Computed values

With r²SCAN+rVV10, we obtain for the band of the symmetric N-C stretch of CH3 bonded to N (mixed with the rock of CH3 bonded to N; 3 modes per cell) at the reacting site after the step B-O-H* + Hf(NMe2)4 → B-O-Hf(NMe2)3* + HNMe2 (earlier: BCl3 binds at O-H and loses Cl as HCl, then H2O replaces the grafted group's Cl with OH, releasing HCl (twice)) on SiO₂(101) (α-cristobalite, 4.9 single silanols/nm²) (1.6 nm² cell) (remark: such values missed their lab check in r2SCAN+rVV10; the product may have lower forms) a harmonic wavenumber of the band's lowest mode of 964 cm-1 and a harmonic wavenumber of the band's highest mode of 991 cm-1.